Ca$_{5}$AsP$_{7}$ (space group #8); rev-vdW-DF2 (remark: doubtful: it includes the strain energy of another functional's geometry); enthalpy of mixing ΔH$_{mix}$ from the C2/m end members Ca$_{5}$P$_{8}$ and Ca$_{5}$As$_{8}$ -0.917 meV atom⁻¹